Computed values

| Formula | Case | Theory | Remark | Result |
|---|---|---|---|---|
| ZrO₂ in the tetragonal P42/nmc structure with La replacing 6.25% of the cations, charge-balanced by vacancies on 1.56% of the O sites | clamped to the polar phase's (111) plane at 0% biaxial strain, in its own lowest orientation, one quasi-random Zr30La2O63 cell | LDA | the same calculation in r2SCAN+rVV10 missed its lab check | energy referenced to the polar Pca21 film -12.6 meV per formula unit |
| Co monomer on Cu(111) with a quarter of the first-layer atoms replaced by Pb | - | r²SCAN+rVV10 | not checked against measurements; the added element's arrangement is assumed | hopping barrier along the easiest diffusion direction 0.590 eV; exchange diffusion barrier with a surface atom 1.050 eV |